First-principles data

GaAsO4 (gallium arsenate) [C2221, no. 20] / r2SCAN shifted to the HSE06 gap / optical absorption edge at 1 μm⁻¹ (direct transitions only): 5.91 eV / calculated absorption onset relative to the band gap: 0.47 eV / optical absorption edge at 10 μm⁻¹ (direct transitions only): 6.31 eV / direct-transition absorption coefficient α(589 nm): 0.00 per μm / η_max of an ideal 0.5 μm thick solar cell (direct transitions only): 0.0 %
C4H20B6N2O14 [P-1, no. 2] / r2SCAN+rVV10 shifted to the HSE06 gap / optical absorption edge at 1 μm⁻¹ (direct transitions only): 8.18 eV / calculated absorption onset relative to the band gap: 0.79 eV / optical absorption edge at 10 μm⁻¹ (direct transitions only): 8.90 eV / direct-transition absorption coefficient α(589 nm): 0.00 per μm / η_max of an ideal 0.5 μm thick solar cell (direct transitions only): 0.0 %
Pu2O2(CN2) [P-3m1, no. 164] / r2SCAN shifted to the HSE06 gap / optical absorption edge at 1 μm⁻¹ (direct transitions only): 2.97 eV / calculated absorption onset relative to the band gap: 0.04 eV / optical absorption edge at 10 μm⁻¹ (direct transitions only): 3.00 eV / direct-transition absorption coefficient α(589 nm): 0.00 per μm / η_max of an ideal 0.5 μm thick solar cell (direct transitions only): 4.9 %
NaLiUCl6 [P-31c, no. 163] / r2SCAN+U shifted to the HSE06 gap / optical absorption edge at 1 μm⁻¹ (direct transitions only): 4.74 eV / calculated absorption onset relative to the band gap: 1.44 eV / optical absorption edge at 10 μm⁻¹ (direct transitions only): 5.31 eV / direct-transition absorption coefficient α(589 nm): 0.00 per μm / η_max of an ideal 0.5 μm thick solar cell (direct transitions only): 0.3 %